* HfSiO4 in I41/amd, La on Hf's site, charge +1, spin 1, about C1 symmetry, nucleus: O with 1 Si at 1.65 Å and 2 Hf at 2.16 to 2.29 Å, 2.26 Å from the atom with the most spin: r2SCAN on HSE06 geometries (remark: the defect's images may have set the spin's place; in a test radical the isotropic part was over 25% off the all-electron value) isotropic ¹⁷O HFCC -30.6 MHz, uniaxial hyperfine constant b of the oxygen-17 nucleus (A∥ = a + 2b) -25.3 MHz
* wet-etch step in which F⁻(aq) cleaves the Si-Si bond of SiF3-Si(SiH3)(GeH3)2 (cluster model of SiGe), explicit solvation by 3 further H2O, 1 mol dm⁻³ etchant, by an associative mechanism: ωB97M-V/SMD//B3LYP-D4 (remark: this method missed its lab check) Gibbs free energy barrier at 25 °C (largest rise from the reactants or any preceding minimum) 47.8 kJ mol⁻¹, log10 of the Eyring rate constant per bond (s⁻¹) at 25 °C and 1 M etchant 4.4
* rearranged amorphous SiO2 with F, one impact of a neutral 50 eV Ar atom, normal incidence, aimed 0.1 Å from the highest Si atom, on a line passing 0.89 Å from an F 0.8 Å above the top and 0.10 Å from an Si 0.4 Å below the top, slab at 0 K, depths below the host's highest atom, negative above it: r2SCAN molecular dynamics (remark: one trajectory, not a mean; a learned potential made the glass) lattice kinetic energy of the slab at time 0.8 fs 0.00 eV, lattice kinetic energy of the slab at time 5 fs 0.00 eV, lattice kinetic energy of the slab at time 9.2 fs 0.03 eV, lattice kinetic energy of the slab at time 13.6 fs 1.46 eV, lattice kinetic energy of the slab at time 18.7 fs 13.82 eV, lattice kinetic energy of the slab at time 24.7 fs 22.84 eV
* bare C54-TiSi2(001), adsorbed atomic Br, coverage 0.64 per nm²: r2SCAN on r2SCAN+rVV10 geometries (remark: the thin slab distorts; the surface is metastable, as it has a lower form; includes a rearrangement of the slab; a bond of the surface opens) Φ (with adsorbate) 4.30 eV
* bare, distorted (100) surface of cubic TaN, surface Ta atom (bonded to 5 N, and to Cl of the adsorbate; 0.6 Å below the adsorbate-free surface's top heavy atom; one of 4 alike) beside reacted SnCl4 (split into Cl2Sn (on Ta) and 2 × Cl (on Ta)), adsorption density 0.65 nm⁻²: r2SCAN on r2SCAN+rVV10 geometries (remark: the thin slab distorts; the surface is metastable, as it has a lower form; other products may be lower) atoms-in-molecules (AIM) charge on Ta in the ground state 1.98 e, final-state Bader charge of Ta, including the core-hole charge 1.47 e, spread of the Ta 4f7/2 initial-state shifts across like atoms (highest minus lowest) 0.14 eV
* NH2- and NH-covered beta-phase Si3N4(0001) (6.0 and 6.0 per nm², respectively), N atom (in a molecule with no bond to the surface; bonded to 2 C and W; one of 2 alike) of intact adsorbed W(NtBu)2(NMe2)2, adsorption density 0.67 nm⁻²: r2SCAN on r2SCAN+rVV10 geometries atoms-in-molecules (AIM) charge on N in the ground state -1.26 e, final-state Bader charge of N, including the core-hole charge -1.19 e, increase in the adsorbate's Bader electron population with the core hole (an overestimate of the charge transfer) 0.05, spread of the N 1s initial-state shifts across like atoms (highest minus lowest) 0.08 eV
* Zn2SnO4 (P4122) doped to 3.1×10²¹ cm⁻³ with Cl on the O sublattice (6.25% of sites), periodic array of neutral dopants, site beside 3 Zn and 1 Sn, at the undoped r2SCAN lattice, no spin-orbit coupling: HSE06 on r2SCAN geometries (remark: not checked against measurements) EF − E_CBM of the pure host at equal electron concentration with a homogeneous compensating background charge 2.056 eV
* the second transition state in the aqueous cleavage of the Si-N bond of Si(NHSiH3)(NH2)2-NHSiH3 (a cluster model of silicon nitride) by H3PO4 with H3O⁺, 3 further explicit waters, etchant at 1 mol/L, its parts already together, associative path; at this point: H transfer: B3LYP-D4/C-PCM r(Si–N_leaving) 1.803 Å, imaginary frequency magnitude 981 1/cm